crystal & symmetry & case & theory & remark & formation energy [eV per atom] \\
\hline
Zn3SnO & Pm-3m & - & SevenNet-0 (machine-learned potential) & - & -0.14 \\
SrPb3V2O8 & Amm2 & - & DFT (PBEsol) & - & -2.00 \\
W₂IrPt & Pmmm & - & r2SCAN-L & - & -0.20 \\
Cd₂HgSSe₂ & Cmc2₁ & - & DFT (r2SCAN) & - & -0.58 \\
W₃CrB₄ & Imm2 & - & DFT-LDA & doubtful: it includes the strain energy of another functional's geometry & -0.48 \\
PdNiGe & P4/nmm & - & r2SCAN+rVV10 & - & -0.46 \\
V3Se2Te4 & P3m1 & spins ferromagnetic & rev-vdW-DF2 & - & -0.40 \\
Li₂SiTe₃ & Imm2 & - & hybrid DFT (HSE06) & - & -0.61 \\